1. Ca4Ir2TiPtN4 (Fmmm): GGA-PBEsol density of states within about 0.4 eV of the Fermi energy 0.454 states/eV per atom
2. VZnHgGa (Pmmm): vdW-DF3-opt1 density of states within about 0.4 eV of the Fermi energy 0.641 states/eV per atom
3. IrMn (P4/mmm): BEEF-vdW density of states within about 0.4 eV of the Fermi energy 1.097 states/eV per atom, largest atomic spin magnetic moment 2.579 μ_B, magneto-crystalline anisotropy energy per atom (positive values indicate an easy axis) 0.814 meV per atom, MAE per unit volume (positive for easy-axis anisotropy) 9.696 MJ/m³, orbital moment of the most magnetic element 0.082 μ_B
4. Zr2Ti2Si3GeTe4 (C2): rev-vdW-DF2 density of states within about 0.4 eV of the Fermi energy 0.268 states/eV per atom
5. Sr3Ta2TiO9 (P-3m1): PBEsol+D3(BJ)-ATM density of states within about 0.4 eV of the Fermi energy 0.213 states/eV per atom, G_VRH 100.4 GPa, VRH-averaged elastic modulus E 257.1 GPa, C11 321.4 GPa, C12 119.9 GPa, C13 145.1 GPa
6. WRh (Amm2): r²SCAN density of states within about 0.4 eV of the Fermi energy 0.696 states/eV per atom, highest Gamma-point phonon wavenumber of the calculated cell 232.8 cm^-1
7. NbMoCo (Cm), at 2.5 GPa: r²SCAN density of states within about 0.4 eV of the Fermi energy 0.966 states/eV per atom
8. Nb₄Ti₄Ru₄Al₃Ga (P4̄3m): optB88-vdW density of states within about 0.4 eV of the Fermi energy 0.999 states/eV per atom, spin polarization near the Fermi level 33.43 %, largest atomic spin magnetic moment 0.969 μ_B
9. PuO (R3̄m): rVV10+U (remark: doubtful) density of states within about 0.4 eV of the Fermi energy 0.436 states/eV per atom
10. Au₈Ag₃ (C2/m), +3% biaxial strain in the (001) plane, other dimensions held: HSE density of states within about 0.4 eV of the Fermi energy 0.228 states/eV per atom
11. Mn₅Ga₂Sn (I4̄m2): HSE (remark: not the ground state) density of states within about 0.4 eV of the Fermi energy 0.408 states/eV per atom, largest atomic spin magnetic moment 4.467 μ_B
12. Zr3As4 (I-43d): HSE density of states within about 0.4 eV of the Fermi energy 0.143 states/eV per atom